Calculations on Sc15Ru8Pt8Si (space group F-43m) with DFT (r2SCAN) yield a bulk modulus of 163 GPa. Calculations on ordered Cd<sub>0.4</sub>Zn<sub>0.6</sub>Se<sub>0.6</sub>S<sub>0.4</sub> (space group Cmc2<sub>1</sub>, No. 36) with DFT (r2SCAN) yield a shear modulus of 24 GPa and a tensile modulus of 63 GPa. Calculations on ordered Sn<sub>0.125</sub>Ge<sub>0.5</sub>Si<sub>0.375</sub> (space group I-42m, No. 121) with hybrid DFT (HSE06) yield a calculated E<sub>g</sub>^dir of 1.06 eV and a calculated band gap with SOC of 0.89 eV. With r2SCAN+rVV10, we obtain for Pt<sub>2</sub>In<sub>3</sub> (space group P-3m1, No. 164) a mean atomic volume of 19.9 Å³/atom. With r2SCANh, we obtain for Sr7PtSn8O24 (space group P4/mmm) a calculated band gap E<sub>g</sub> of 2.13 eV. Calculations on neutral V<sub>O</sub> in LaSiBO<sub>5</sub> (space group P3<sub>1</sub>, No. 144) with DFT (r2SCAN) yield a vacancy-induced change in total magnetic moment of 0.00 μ_B. Calculations on the (10-10) surface of WMoO6 (space group P3) with DFT (r2SCAN) (remark: may be polar) yield a γ<sub>surf</sub> of 1.58 J/m2. With hybrid DFT (HSE06), we obtain for HgAl2S4 (space group Fd-3m) a calculated E<sub>g</sub>^dir of 2.41 eV. Calculations on TaNi<sub>4</sub>Al<sub>3</sub> (space group R-3m, No. 166) with DFT (r2SCAN) yield a net spin moment of 0.00 Bohr magnetons per atom. With DFT (r2SCAN), we obtain for Gd<sub>8</sub>IrTa<sub>7</sub>O<sub>32</sub> (space group C2, No. 5) a theoretical density of 8.84 g/cc, a ΔE vs. competing phases of 18 meV atom⁻¹ and a cohesive energy per atom of 7.19 eV atom⁻¹. With DFT (r2SCAN), we obtain for Mn<sub>8</sub>AlSi<sub>7</sub>N<sub>16</sub> (space group P-4, No. 81) a maximum atomic magnetic moment μ<sub>max</sub> of 3.78 μ_B, a magnetization of 0.00 T, a modulus of the electron spin polarization P(E<sub>F</sub>) of 0.00 % and an E(lowest non-FM order) − E(FM) of -319 meV per magnetic atom. Calculations on Ni<sub>2</sub>Ga<sub>2</sub>Al (space group P-3m1, No. 164) with DFT (r2SCAN) yield a theoretical density of 6.98 g/cc, a ΔE vs. competing phases of -7 meV atom⁻¹, a cohesive energy per atom of 4.22 eV atom⁻¹ and a density of states at the Fermi energy of 0.25 per eV per atom.